First-principles data

DFT (r2SCAN) predicts that a Mg/GaP(001) Schottky contact has a γ<sub>int</sub> of -0.00353 J/m².